Calculations on CdI2-type SiS2 in P-3m1 with RPA@r2SCAN yield an enthalpy of formation of -0.8 eV per atom. When SiS2 (Ibam) is measured, the formation enthalpy is -250.6 kJ/mol (298 K).
With LDA, we obtain for Ti2Fe3Al in P4/mmm (remark: doubtful: it includes the strain energy of another functional's geometry) an enthalpy of formation of -0.5 eV per atom.
Calculations on Au2InSb in P4/mmm with HSE (remark: doubtful: it includes the strain energy of another functional's geometry) yield an enthalpy of formation of -0.1 eV per atom.
Calculations on La2MnNi3Pb4 in P-4m2 with GGA-PBEsol (remark: not the ground state) yield an enthalpy of formation of -0.2 eV per atom.
Calculations on Hg4MgSe7Zn2 in Imm2 with SevenNet-l3i5+D3(BJ) (machine-learned potential) yield an enthalpy of formation of -0.4 eV per atom.
With PET-MAD-S 1.6 (machine-learned potential), we obtain for P2S6SbTl in P2_1 an enthalpy of formation of -0.4 eV per atom.
Calculations on C4HP5 in P2_1/c with r2SCAN+D3(BJ) yield an enthalpy of formation of 0.6 eV per atom.
With GGA-PBEsol, we obtain for BaNa2Nb2O7 in I4/mmm an enthalpy of formation of -2.7 eV per atom.
Calculations on Ti2MnRh2CoAl2 in P-4m2 with PET-OMat-S (machine-learned potential) yield an enthalpy of formation of -0.8 eV per atom.
With SevenNet-l3i5 (machine-learned potential), we obtain for Al4Co3Fe in P4/mmm an enthalpy of formation of -0.6 eV per atom.
With GGA-PBEsol, we obtain for YIrAl in P-62m an enthalpy of formation of -0.9 eV per atom.
Calculations on GeO8Si2Sn in P3 with r²SCAN yield an enthalpy of formation of -2.3 eV per atom.